DFT results

formula  system  theory  remark  reaction energy from separated reactants to separated products [eV]
Si• with Ge, O and Si back bonds near the interface of HfO2/SiO2 on Si0.75Ge0.25(001) coherently strained to Si  0.6 Å into the Si0.75Ge0.25 from interface 1, the upper (001) face of Si0.75Ge0.25 against SiO2, total charge 0, reaction: Si• + HCl → Si-Cl + H  r2SCAN+rVV10  one path at one site in one model; the released atom ends up bonded, not free; an end point may not be fully relaxed; not checked against measurements  0.42
threefold-coordinated In atom (two P neighbors, one O neighbor, one dangling bond) near the Al2O3/In-terminated InP(001) interface  0.4 Å into the InP from interface 2, the lower cation-terminated (001) face of InP against Al2O3, total charge 0, reaction: among the atoms of In• + HF, a step that breaks In-O, In-O, Al-O and O-H and forms In-O, In-O, In-O and O-H  HISS  one path at one site in one model; not checked against measurements  0.74
an N dangling bond (backed by two Si) near the interface of Si3N4 on Si(001)  3.3 Å into the amorphous Si3N4 from interface 1, total charge 0, reaction: N• + H2 → N-H + H  HISS  one path at one site in one model; the bonds that change differ from those named; an end point may not be fully relaxed; not checked against measurements  -0.04
Si2N2O/Si(001) interface  Si dangling bond (backed by three Si, a centre of the Pb family) near the interface, 0.8 Å into the Si from interface 1, total charge 0, reaction: Si• + H2 → Si-H + H  RPBE  one path at one site in one model; the released atom ends up bonded, not free; an end point may not be fully relaxed; the same calculation in HSE06 missed its lab check  1.58
•Ge≡O3 defect near the GeO2/Ge(001) interface  3.7 Å into the amorphous GeO2 from interface 2, total charge 0, reaction: Ge• + HCl → Ge-Cl + H  DFT (r2SCAN)  one path at one site in one model; the released atom ends up bonded, not free; an end point may not be fully relaxed; not checked against measurements  1.12
an N dangling bond (backed by two Si) near the interface of Si3N4 on the polar faces of GaN  1.8 Å into the amorphous Si3N4 from interface 2, the N face, (000-1), of GaN against Si3N4, total charge 0, reaction: among the atoms of N• + H2, a step that breaks N-H and N-H and forms N-H  LC-ωPBE  one path at one site in one model; an end point may not be fully relaxed; not checked against measurements  -0.34
2Ga+1Al-backed N dangling-bond trap near Si3N4 on polar-face Al0.25Ga0.75N  1.0 Å into the Al0.25Ga0.75N from interface 2, the N face, (000-1), of Al0.25Ga0.75N against Si3N4, total charge 0, reaction: N• + H2 → N-H + H  DFT (r2SCAN)  one path at one site in one model; the bonds that change differ from those named; the released atom ends up bonded, not free; an end point may not be fully relaxed; not checked against measurements  0.57